Task: estimate the DFT-HSE06 result for Y2CuFeO6 (space group P21/c).
Answer: electronic permittivity 7.55, refractive index 2.75, birefringence 0.176, reflectance below the gap 0.218 and electronic polarisability 18.0 Å³ per formula unit

Q: What does DFT-r2SCAN give for Sc3Al3C2O5 (space group P6_3/mmc)?
A: The electronic permittivity is 6.19, the ionic permittivity is 13.4, the refractive index is 2.49, the birefringence is 0.342, the reflectance below the gap is 0.182 and the electronic polarisability is 21.9 Å³ per formula unit.

Task: estimate the DFT-HSE06 result for Pr(SO4)Cl (space group P2_1/c).
Answer: electronic permittivity 3.01, refractive index 1.74, birefringence 0.031, reflectance below the gap 0.072 and electronic polarisability 10.2 Å³ per formula unit

Q: What does DFT-HSE06 give for cesium uranyl bromide (Cs2UO2Br4) (space group P2_1/c)?
A: The electronic permittivity is 2.95, the refractive index is 1.72, the birefringence is 0.085, the reflectance below the gap is 0.070 and the electronic polarisability is 27.7 Å³ per formula unit.

Q: What does DFT-HSE06 give for MnS6F2 (space group C2/m)?
A: The electronic permittivity is 4.16, the refractive index is 2.04, the birefringence is 0.235, the reflectance below the gap is 0.117 and the electronic polarisability is 20.4 Å³ per formula unit.

Q: What does DFT-HSE06 give for TlGaTe2 (space group I4/mcm)?
A: The electronic permittivity is 11.2, the refractive index is 3.35, the birefringence is 0.149, the reflectance below the gap is 0.292 and the electronic polarisability is 22.6 Å³ per formula unit.

Q: What does DFT-HSE06 give for Bi3AsS6 (space group Cmc2_1)?
A: The electronic permittivity is 10.7, the refractive index is 3.28, the birefringence is 0.171, the reflectance below the gap is 0.283 and the electronic polarisability is 46.6 Å³ per formula unit.

Task: estimate the DFT-HSE06 result for Ga2GeO4 (space group Ama2).
Answer: electronic permittivity 3.39, refractive index 1.84, birefringence 0.096, reflectance below the gap 0.088 and electronic polarisability 10.9 Å³ per formula unit

Task: estimate the r²SCAN and r²SCAN+rVV10 result for ZnInGaSe4 (space group I-4).
Answer: electronic permittivity 6.92, ionic permittivity 3.17, refractive index 2.63, birefringence 0.016, reflectance below the gap 0.202 and electronic polarisability 27.9 Å³ per formula unit

Q: What does r²SCAN and HSE06 give for europium hydride chloride (EuHCl) (space group P4/nmm)?
A: The electronic permittivity is 3.96, the ionic permittivity is 4.71, the refractive index is 1.99, the birefringence is 0.026, the reflectance below the gap is 0.110 and the electronic polarisability is 6.61 Å³ per formula unit.

Q: What does r²SCAN and r²SCAN+rVV10 give for BaAg2S2 (space group I4_1/amd)?
A: The electronic permittivity is 5.51, the ionic permittivity is 6.70, the refractive index is 2.35, the birefringence is 0.031, the reflectance below the gap is 0.162 and the electronic polarisability is 18.7 Å³ per formula unit.

As measured, SrTiO3 (Pm-3m) has a refractive index of 2.3853 (at 640 nm). As measured, SrTiO3 (perovskite, Pm-3m) has an electronic permittivity of 5.2. As measured, SrTiO3 (phase not stated) has a size of the birefringence of 0.0024 (single crystal, fully 18O-substituted, approximate low-temperature maximum, under 1.40 kV/cm along [110], rotating analyzer).
Q: What does DFT-r2SCAN give for SrTiO3 (space group Imma) (remark: has imaginary modes)?
A: The electronic permittivity is 5.65, the refractive index is 2.38, the birefringence is 0.003, the reflectance below the gap is 0.166, the electronic polarisability is 8.64 Å³ per formula unit and the highest polar longitudinal frequency is 768 cm-1.